monolayer of SnS-type PbSnS$_2$ whose upper sublayer holds Sn and S and whose lower sublayer holds Pb and S, relaxed from a polar initial structure
functional: r²SCAN
remark: not checked against measurements
armchair-direction cell parameter: 4.313 angstrom
lattice parameter in the zigzag direction: 4.104 angstrom
separation of the two outermost atomic planes: 2.91 angstrom
metal off-centring along the armchair axis: 0.319 angstrom
in-plane dipole moment per unit area (2D polarization): 249 pC/m
ΔV (vacuum above minus vacuum below): -0.856 V

monolayer of SnS-type PbGeSe$_2$ whose upper sublayer holds Ge and Se and whose lower sublayer holds Pb and Se, relaxed from a polar initial structure
functional: GGA-PBEsol
remark: not checked against measurements
armchair-direction cell parameter: 4.338 angstrom
lattice parameter in the zigzag direction: 4.116 angstrom
separation of the two outermost atomic planes: 2.76 angstrom
metal off-centring along the armchair axis: 0.278 angstrom
in-plane dipole moment per unit area (2D polarization): 239 pC/m
ΔV (vacuum above minus vacuum below): -0.941 V